Task: estimate the r2SCAN meta-GGA result for GaSi2 in C2/c.
Answer: average volume per atom 20.1 Å³/atom

Q: What does DFT (PBEsol) give for SrCaFe3RuSi4 in P4/nmm?
A: The average volume per atom is 15.9 Å³/atom.

Task: estimate the r2SCANh result for NaLiGa2Te4 in I-4.
Answer: average volume per atom 32.1 Å³/atom

Q: What does DFT (PBEsol) give for Ti2WMn2C2 in I4/mmm?
A: The average volume per atom is 11.2 Å³/atom.

Q: What does r2SCAN meta-GGA give for AgGeF3 in P2_13?
A: The average volume per atom is 17.6 Å³/atom.

Q: What does r2SCAN meta-GGA give for LaHfCoSi in Pmm2?
A: The average volume per atom is 21.3 Å³/atom.

Q: What does r2SCAN meta-GGA give for Y3Sc7Rh6B14 in P6/mmm (ISPIN = 1)?
A: The average volume per atom is 12.5 Å³/atom.

Task: estimate the r2SCAN meta-GGA result for Sc3NbN4 in P3m1.
Answer: average volume per atom 11.1 Å³/atom

Task: estimate the r2SCAN+U result for Ni2InAlO5 in Cm.
Answer: average volume per atom 10.4 Å³/atom

Task: estimate the r2SCAN meta-GGA result for AlV8N9 in P6_3/mmc.
Answer: average volume per atom 8.4 Å³/atom

Q: What does DFT (PBEsol) give for Au2AgGa in Pmc2_1?
A: The average volume per atom is 17.2 Å³/atom.

Task: estimate the r2SCAN meta-GGA result for AuInGa2O6 in Cm.
Answer: average volume per atom 12.4 Å³/atom

Task: estimate the r2SCAN+rVV10 result for MgSb2S4 in Cmc21.
Answer: average volume per atom 24.1 Å³/atom

Q: What does r2SCAN meta-GGA give for V3Te in Pm-3n?
A: The average volume per atom is 14.6 Å³/atom.

Task: estimate the r2SCAN meta-GGA result for Li2LaFe4As4 in I4/mmm.
Answer: average volume per atom 17.2 Å³/atom

Q: What does r2SCAN+rVV10 give for TiWO5 in I4/m?
A: The average volume per atom is 12.9 Å³/atom.